Computed values

compound	space group	case	method	remark	result
alpha-Al2O3	R-3c	F on O's site next to Ge on Al's site, charge +1, spin 1/2, about C1 symmetry, nucleus: O with 3 Al at 1.86 to 1.96 Å and 1 Ge at 1.91 Å, 1.91 Å from the atom with the most spin	HSE06	this charge is never the stable one	isotropic ¹⁷O HFCC -105 MHz; ¹⁷O anisotropic HFCC A_aniso (A∥ = A_iso + 2A_aniso) -19.9 MHz; atomic spin population (Voronoi partitioning) 0.117 electrons; PAW-sphere s spin population of the atom 0.012 electrons; p-orbital spin population in the atom's PAW sphere 0.093 electrons
monoclinic HfO2	P21/c	Nb at the Hf position, charge 0, spin 1/2, about C1 symmetry, nucleus: O with 1 Nb at 2.00 Å and 2 Hf at 2.07 to 2.13 Å, 2.0 Å from the atom with the most spin	DD-PBE0 on HSE06 geometries	-	isotropic ¹⁷O HFCC 4.05 MHz; ¹⁷O anisotropic HFCC A_aniso (A∥ = A_iso + 2A_aniso) -3.66 MHz; atomic spin population (Voronoi partitioning) 0.027 electrons